LAK ΔSCF on r2SCAN geometries run on amorphous In-Ga-Zn-O (In:Ga:Zn = 1:2:1), In atom (neighbours O at 2.02, 2.05, 2.23, 2.29, 2.33 and 2.60 Å; nearest metal Ga at 3.24 Å; 2.66 Å from the defect) at interstitial H (charge +1; as a hydroxyl; nearest metals Ga at 2.5 Å, In at 2.7 Å, Zn at 2.7 Å, In at 2.9 Å and Ga at 2.9 Å) (remark: not checked against measurements; a learned potential made the glass; without the cell's charged background, about 0.2 eV higher per unit of positive charge) finished: core-level In 3d binding-energy shift (relative to its element's mean in the defect-free film) = 0.35 eV
GGA-PBEsol run on rutile TiO2 with 2 Ti replaced by Nd and 1 oxygen vacancy in a supercell of 16 formula units, lowest arrangement found, stress-free, space group P1, the ideal rutile cell's axes a ≤ b (remark: not checked against measurements; the rutile cell is partly reconstructed; the rutile cell can't hold a distortion that may lower it) finished: lattice constant a = 4.637 Å, lattice constant b = 4.708 Å, lattice constant c = 3.075 Å, volume per formula unit = 33.48 Å³, largest deviation of a cell angle from 90° = 3.8 degrees
HSE run on monoclinic Ga2O3, W_Ga, charge +2, spin 1/2, on the Ga site with 6 O at a mean 2.00 Å, about Cs symmetry, nucleus: W with 6 O at 1.91 to 2.07 Å, part of the defect and with the most spin finished: net spin on the atom (in its Voronoi cell) = 0.760 electrons, net s spin on the atom (in its PAW sphere) = 0.057 electrons, net p spin on the atom (in its PAW sphere) = 0.002 electrons, net d spin on the atom (in its PAW sphere) = 0.748 electrons, net f spin on the atom (in its PAW sphere) = 0.001 electrons
rev-vdW-DF2 run on an adlayer of AlF on Mo(111), 1.2 nm² cell finished: work function (7.5 per nm²) = 5.69 eV, mean Bader charge per adsorbate (7.5 per nm²) = 0.38 e, work function (9.2 per nm²) = 5.42 eV, mean Bader charge per adsorbate (9.2 per nm²) = 0.38 e, work function (11.6 per nm²) = 5.22 eV, mean Bader charge per adsorbate (11.6 per nm²) = 0.37 e